| compound | space group | case | theory | result |
|---|---|---|---|---|
| ZrTi3O8 | C222 | +2% uniaxial strain along [001], other dimensions held | GFN1-xTB (tight binding) | strain energy per atom 3.179 meV per atom; applied uniaxial stress (σ > 0 for tension) 4.557 GPa |
| FeCoPtNi | Pmmm, #47 | (001)-plane biaxial strain: +2%, cell clamped out of plane | EAM (force field) | strain energy per atom 10.62 meV per atom; mean in-plane stress (negative in compression) 6.933 GPa |
| ScInGaN3 | P3m1 | -2.4% biaxial strain in the (10-10) plane, other dimensions held | PBE | strain energy per atom 19.46 meV per atom; mean in-plane stress (negative in compression) -11.96 GPa |
| YScN2 | P3m1, #156 | +1% (0001) biaxial strain | PBEsol | strain energy per atom 3.245 meV per atom; mean in-plane stress (negative in compression) 4.082 GPa |